First-principles data

Experiment gives GaP0.5As0.5 (alloy, F-43m) a band gap of 2.05 eV. HSE06@PBE gives ordered GaP$_{0.5}$As$_{0.5}$ in Cm a computed band gap of 1.90 eV.
LDA gives Mo3Co in Pm-3n (on the lattice of Mo3Ir) a magnetic moment of 0.27 μB per atom.
GGA-PBE predicts that LiScFe$_2$O$_4$ in P4/mmm (4 GPa) has a density of states within about 0.2 eV of the Fermi level of 0.450 states/eV per atom, a spin polarisation near the Fermi level of -58.94 % and a largest spin moment on one atom of 2.496 μB.
PBE0 predicts that CaV2O6 in C2/m has a computed band gap of 5.08 eV.
GFN1-xTB (tight binding) predicts that ordered WSe$_{1.75}$Te$_{0.25}$ in Cm (biaxially strained by -2.4% in the (100) plane) has a volume of 18.1 Å³ per atom.
In experiments on unstrained In0.5Ga0.5P (CuPt-ordered, R3m), the band gap is 1.85 eV (298 K, ordered alloy, smallest gap observed). LDA predicts that CuPt-ordered In$_{0.5}$Ga$_{0.5}$P (biaxially strained by +2% in the (0001) plane) has a computed band gap of 0.50 eV.
GGA-PBE gives HfNb$_2$C$_3$ in C2/m (ordering with C2/m symmetry, 44% of pairs unlike) a volume of 11.6 Å³ per atom.
GGA-PBEsol predicts that antifluorite Be$_2$Si has a density of states within about 0.2 eV of the Fermi level of 0.138 states/eV per atom.
LDA gives VTiC$_2$ in R$\bar{3}$m a density of states within about 0.2 eV of the Fermi level of 0.391 states/eV per atom and a mean Fermi velocity of 4.269 10⁵ m/s.
GGA-PBEsol predicts that ordered In$_{0.25}$Ga$_{0.75}$P in R3m has a lattice constant a of 3.918 Å, a lattice constant c of 38.56 Å, a density of 4.352 g/cm³ and a mean distance to the nearest neighbour of 2.371 Å.
r²SCAN predicts that LaLuAl$_2$O$_6$ in P$\bar{3}$m1 (biaxially strained by +0.75% in the (11$\bar{2}$0) plane) has an electron effective mass of 0.40 electron masses.
GGA-PBEsol predicts that ordered SrHf$_{0.5}$Ti$_{0.5}$O$_3$ in P4/mmm (6 GPa) (remark: doubtful) has a hole mass (harmonic mean over directions) of 1.197 m_e.